When Ta3Ag (Pm-3n) is calculated with PBEsol, the DOS near E<sub>F</sub> (about ±0.4 eV) is 1.143 states/eV per atom.
We ran r2SCAN+SOC on calcium platinum copper germanide (Ca<sub>2</sub>Pt<sub>4</sub>CuGe<sub>3</sub>) (P-4m2, tetragonal) and found that its DOS near E<sub>F</sub> (about ±0.4 eV) is 0.468 states/eV per atom.
We ran r2SCAN on intermetallic Mn<sub>2</sub>VCo<sub>4</sub>Ga (Amm2, orthorhombic) (remark: doubtful) and found that its DOS near E<sub>F</sub> (about ±0.4 eV) is 0.394 states/eV per atom, its spin polarisation of the electronic states near the Fermi level is 51.78 %, its maximum local spin moment is 3.377 μB and its mixing enthalpy with respect to I4/mmm Mn<sub>3</sub>Co<sub>4</sub>Ga and I4/mmm V<sub>3</sub>Co<sub>4</sub>Ga is -66.87 meV/atom.
We ran HSE06 on calcium iridium copper nitride (Ca<sub>2</sub>IrCuN) (P4/mmm, tetragonal) and found that its DOS near E<sub>F</sub> (about ±0.4 eV) is 0.316 states/eV per atom.
When intermetallic Pt<sub>2</sub>Ni<sub>2</sub>Cu<sub>5</sub>Al (C2, monoclinic) is calculated with r2SCAN+rVV10, the DOS near E<sub>F</sub> (about ±0.4 eV) is 0.507 states/eV per atom.
When Bi substituting for Ge in La4GeAs2 (I-42d) (1 in 4) is calculated with r2SCAN+SOC, the DOS near E<sub>F</sub> (about ±0.4 eV) is 0.795 states/eV per atom.
When intermetallic Zr<sub>3</sub>Pd<sub>2</sub>Zn<sub>7</sub> (C2/m, monoclinic) is calculated with r2SCAN+rVV10+SOC, the DOS near E<sub>F</sub> (about ±0.4 eV) is 0.793 states/eV per atom.
When In substituting for Ga (site 1 of 2) in Mg2Ga (P31c) (1 in 18) is calculated with AM05, the DOS near E<sub>F</sub> (about ±0.4 eV) is 0.339 states/eV per atom.
We ran r2SCAN on niobium molybdenum carbide (NbMo<sub>2</sub>C<sub>3</sub>) (P-62c, hexagonal) and found that its DOS near E<sub>F</sub> (about ±0.4 eV) is 0.443 states/eV per atom, its polycrystalline shear modulus in the Voigt-Reuss-Hill approximation is 196.4 GPa, its E<sub>Hill</sub> is 492.2 GPa, its mixing enthalpy with respect to P-6m2 MoC and P-6m2 NbC is 6.242 meV/atom, its Poisson's ratio (Hill) is 0.253 and its aggregate compressional wave velocity V<sub>P</sub> is 8.474 km/s.
We ran TM on neutral Nb on the As site (site 6 of 6) in niobium molybdenum arsenide (NbMo<sub>3</sub>As<sub>6</sub>) (Cm, monoclinic) (30-atom supercell) and found that its DOS near E<sub>F</sub> (about ±0.4 eV) is 0.471 states/eV per atom.
When lanthanum palladium silicide (La<sub>3</sub>Pd<sub>5</sub>Si) (C2/m, monoclinic) is calculated with r2SCAN, the DOS near E<sub>F</sub> (about ±0.4 eV) is 0.486 states/eV per atom.
We ran PBEsol on scandium germanide (ScGe<sub>3</sub>) (P6<sub>3</sub>/mmc, hexagonal) and found that its DOS near E<sub>F</sub> (about ±0.4 eV) is 0.469 states/eV per atom.